{"compound": "tetragonal CaCrO2", "space_group": "P4/mmm, no. 123", "method": "r²SCAN+U", "computed direct gap Eg^dir [eV]": 1.77}